MS1 run on MnNi3Te3Se (R3m) (remark: doubtful: it includes the strain energy of another functional's geometry) finished: excess enthalpy over a mechanical mixture of P-43m MnNi₃Se₄ and P-43m MnNi₃Te₄ = 34.78 meV atom⁻¹